crystal  symmetry  system  method  remark  surface energy σ [J m⁻²]
tetragonal O6SiTa2  P42/mnm  (211) facet  DFT (r2SCAN)  may be polar  1.68
ZnInGaGeAs4  Pc  (010) surface  DFT (r2SCAN)  -  0.48
hexagonal As2GaInSr  P63mc  (10-11) facet  DFT (r2SCAN)  may be polar  0.72
BaSrHgSn  P4/nmm  (101) surface  DFT (r2SCAN)  -  0.49
rhombohedral Be2C4Hf3  R-3m  (0001) facet  DFT (r2SCAN)  -  1.85
YRhTe  F-43m  (331) surface  r²SCAN+rVV10  may be polar  1.36
tetragonal NbTe7Zr2  I4/mmm  (211) facet  r²SCAN+rVV10  -  0.77
orthorhombic CaIrRu  Imma  (011) facet  DFT (r2SCAN)  -  1.54
V2CrMnSi  Cm  (001) surface  DFT (r2SCAN)  -  2.28
triclinic O9Pb2Re2  P-1  (010) facet  DFT (r2SCAN)  -  0.18
hexagonal chromium dinitride  P63/mmc  (0001) facet, non-spin-polarized  DFT (r2SCAN)  -  3.23
tetragonal Hg2P2SSi  I-4m2  (001) facet  DFT (r2SCAN)  -  0.35
rhombohedral InNTi2  R-3m  (10-17) facet  DFT (r2SCAN)  -  1.47
LaAlTeO6  P312  (11-22) surface  DFT (r2SCAN)  -  1.27
BeGeP2  Pmma  (102) surface  DFT (r2SCAN)  -  0.89
A15 IrMo3  -  (100) facet  DFT (r2SCAN)  -  3.00